Calculated properties

With r2SCAN on r2SCAN+rVV10 geometries, we obtain for a surface Y atom (bonded to 5 O, and to 2 C of the adsorbate; 1.6 Å below the adsorbate-free surface's top heavy atom) beside the adsorbed product of the step OH* + aniline → NHPh* + H2O on bixbyite-phase Y2O3(111) after hydroxylation, with 3.1 OH/nm² in bridging positions (surface concentration Γ = 0.52 nm⁻²) (remark: the product may have lower forms) an atoms-in-molecules (AIM) charge on Y in the ground state of 2.18 e and a q_Bader(Y) with the core hole (hole charge included) of 2.46 e.